{"formula": "hexagonal strontium lithium arsenide (SrLiAs)", "sg": "P-6m2", "xc": "r²SCAN+SOC", "mean electron effective mass [electron masses]": 0.78}
{"formula": "tetragonal Hf-Cr-Rh compound Hf2CrRh", "sg": "P4/mmm", "xc": "WC", "density of states within about 0.2 eV of the Fermi level [states/eV per atom]": 0.664, "mean Fermi velocity [10⁵ m/s]": 3.360, "spin polarisation near the Fermi level [%]": -53.71, "largest spin moment on one atom [μB]": 1.239}
{"formula": "Be3MgS3Se", "sg": "P3m1", "xc": "PBEsol", "volume [Å³ per atom]": 16.9}
{"formula": "GaAlNAs", "sg": "R3m", "case": "+3.6% shear strain between [0001] and [11-20]", "xc": "PBEsol", "resistivity at 300 K [μΩ cm]": 49.2}
{"formula": "ZrV3C4", "sg": "Pmmm", "xc": "PBEsol", "lowest optical phonon at the zone centre (negative if imaginary) [cm⁻¹]": 87.78}
{"formula": "tetragonal strontium zinc gallium silicide (SrZn2GaSi)", "sg": "I4mm", "xc": "r2SCAN", "formation energy [eV per atom]": -0.40}
{"formula": "orthorhombic tungsten titanium carbide (WTi3C4)", "sg": "Pmm2", "xc": "LDA", "volume [Å³ per atom]": 10.3}
{"formula": "trigonal SrAl2Ge2O8", "sg": "P-3", "xc": "r2SCAN", "lattice constant a [Å]": 5.314, "lattice constant c [Å]": 7.766, "density [g/cm³]": 3.627, "mean distance to the nearest neighbour [Å]": 1.796}
{"formula": "tetragonal ordered SrMgSi0.5Ge0.5", "sg": "P4mm", "xc": "PET-OMAD-S (machine-learned potential)", "formation energy [eV per atom]": -0.50}
{"formula": "rhombohedral Zn6HgS6Se", "sg": "R3m", "xc": "r2SCAN", "remark": "without LO-TO splitting", "highest zone-center phonon frequency [cm⁻¹]": 338}
{"formula": "trigonal calcium zinc arsenide (CaZn2As2)", "sg": "P-3m1", "case": "on the lattice of CaCd2As2", "xc": "PBEsol", "mean distance to the nearest neighbour [Å]": 2.715, "mean distance from the Zn site to its 7 nearest neighbours [Å]": 2.850}
{"formula": "monoclinic ordered Sn0.5Si0.5SSe", "sg": "C2", "xc": "HSE06", "computed smallest direct gap [eV]": 2.876}